Calculated properties

crystal, symmetry, expt., method, enthalpy of formation [eV/atom]
D022 NbAl3, I4/mmm, -, r2SCAN, -0.48
cubic Ba2MgSeO6, Fm-3m, -, r2SCAN+rVV10, -2.33
rhombohedral ArTl2BaO2, R-3m, -, rev-vdW-DF2, -1.25
tetragonal Y2ZrSb2, I4/mmm, -, r2SCAN+rVV10, -1.12
orthorhombic Tl2TiO3, Cmcm, -, r2SCAN+rVV10, -2.04
ThPtAuGe2, I4mm, -, r2SCAN+rVV10, -0.67
diaspore-type ScO(OH), -, ScO(OH) (orthorhombic): formation enthalpy -1093.3 kJ/mol (298 K), r2SCAN, -2.82
Na3AsOS3, R3m, -, r2SCAN, -1.15